Computed values

- Ba₂Cd₂O₂SeS (#156): hybrid DFT (HSE06) computed least direct gap 2.61 eV, computed band gap with spin-orbit coupling 2.48 eV, computed least direct gap with spin-orbit coupling 2.48 eV
- GaSnSbO6 (P-31c): hybrid DFT (HSE06) computed least direct gap 3.00 eV, computed band gap with spin-orbit coupling 3.01 eV, computed least direct gap with spin-orbit coupling 3.01 eV
- C₁₈H₁₆O₄ (#2): hybrid DFT (HSE06) computed least direct gap 3.35 eV, computed band gap with spin-orbit coupling 3.32 eV
- MnAl₂Te₄ (#82): r2SCAN+rVV10 computed least direct gap 2.03 eV, computed band gap with spin-orbit coupling 1.73 eV